First-principles data

1. IrPdSi (F-43m): RPA@r2SCAN formation energy per atom -0.53 eV/atom
2. La₂Pb₂S₃OCl₂ (Pm): r²SCAN formation energy per atom -1.98 eV/atom
3. CaNi₃Al₂ (P6/mmm): GGA-PBEsol formation energy per atom -0.48 eV/atom
4. SrPtCuZn (R3m): optB88-vdW formation energy per atom -0.54 eV/atom
5. RuIr (P4/mmm): GGA-PBEsol formation energy per atom -0.03 eV/atom
6. KAlTe2 (I-42d): GGA-PBEsol formation energy per atom -0.72 eV/atom
7. AlB2-type YB₂: HSE (remark: doubtful: it includes the strain energy of another functional's geometry) formation energy per atom -0.63 eV/atom
8. MgHfN2 (R-3m): MACE-MPA-0 (machine-learned potential) formation energy per atom -1.51 eV/atom
9. ordered Ba₀.₅Sr₀.₅S₀.₂₅Se₀.₇₅ (Pmmm): PET-MAD-S 1.6 (machine-learned potential) formation energy per atom -2.40 eV/atom
10. HfPt₂Cu (I4/mmm): PET-OMAD-S (machine-learned potential) formation energy per atom -0.88 eV/atom
11. Mo₂IrZn (P4/mmm): GGA-PBEsol formation energy per atom 0.03 eV/atom
12. NaLiV2S4 (P-3m1): GGA-PBEsol formation energy per atom -1.20 eV/atom
13. LiRhTe₂ (R-3m): HSE formation energy per atom -0.73 eV/atom
14. BaPtSn₂ (R-3m): DFT-LDA formation energy per atom -0.78 eV/atom
15. MgSc₃O (Pm-3m): RPA@r2SCAN formation energy per atom -1.28 eV/atom
16. MoNi₂ (P6/mmm): r²SCAN formation energy per atom -0.02 eV/atom
17. ordered WS₀.₇₅Se₁.₂₅ (P3m1): HSE06+D3(BJ) formation energy per atom -0.77 eV/atom
18. Na₂CaSnCl₆ (R3): GGA-PBEsol formation energy per atom -1.79 eV/atom
19. Ti₂NbSi₃ (P-6m2): vdW-DF3-opt1 (remark: doubtful: it includes the strain energy of another functional's geometry) formation energy per atom -0.43 eV/atom
20. ordered In₀.₄Al₀.₆P (R3m): GGA-PBEsol formation energy per atom -0.41 eV/atom
21. Au2TeSe (Cmc21): PET-MAD-S 1.6 (machine-learned potential) formation energy per atom 0.05 eV/atom
22. wolframite-type MgMoO4 (P2/c): BLYP formation energy per atom -2.57 eV/atom; vs lab value: MgMoO4 (C2/m): formation enthalpy = -1401.2 kJ/mol (298 K)
23. Cs₄TeHI (I4mm): HSE formation energy per atom -1.04 eV/atom
24. CdSnSTe (Cm): r²SCAN formation energy per atom -0.40 eV/atom
25. RbRhS₂ (R-3m): DFT-LDA formation energy per atom -1.03 eV/atom
26. SrCa₂PbTeSe₃ (Pm): r²SCAN formation energy per atom -1.81 eV/atom
27. WNi₂ (Cmcm): GGA-PBEsol formation energy per atom -0.11 eV/atom
28. MgCuZn₂ (Cmmm): BEEF-vdW formation energy per atom -0.07 eV/atom
29. HfZrCGe (P-6m2): optB88-vdW formation energy per atom -0.92 eV/atom
30. RbNaS (P-6m2): MACE-MPA-0 (machine-learned potential) formation energy per atom -0.98 eV/atom
31. Ga₃AlNSb₃ (Pm): HSE formation energy per atom -0.08 eV/atom
32. Ge₅Si₂C (Cmm2): rSCAN formation energy per atom 0.27 eV/atom